Calculations on a nanosheet of VPBr [No. 156] (3L) with PBE+D3(BJ) yield a mean distance to the nearest neighbour of 2.429 Å, a height between the outermost atoms of 14.61 Å and a mean spacing of the layers of 5.788 Å. Calculations on AgSnSe₂ (silver tin diselenide) [No. 166] with PBE yield a lattice constant a of 4.065 Å and a lattice constant c of 19.78 Å. Calculations on Cd₄Mg₃ZnSe₃Te₅ [No. 6] with r²SCAN yield a formation energy of -0.83 eV/atom. With PBE, we obtain for a neutral Mo-on-W antisite in WMoS₃Te [No. 156] (periodic cell with 24 atoms) a theoretical widest gap near the Fermi level of 0.221 eV and a theoretical gap between filled and empty levels of 0.221 eV. Calculations on a neutral Nb vacancy in Zr₃NbC₄ [No. 166] (32-atom supercell, elemental reference states) with PBE yield a formation energy of 7.30 eV. With AM05, we obtain for LaScTa₂O₈ [No. 21] (remark: doubtful) a hole mass (harmonic mean over directions) of 2.105 m_e. With SCAN, we obtain for MoIr [No. 187] a density of states within about 0.2 eV of the Fermi level of 0.706 states/eV per atom and a mean Fermi velocity of 6.257 10⁵ m/s. Calculations on a nanosheet of CuS (copper(II) sulphide) with PBE+D2 yield a work function of 4.83 eV.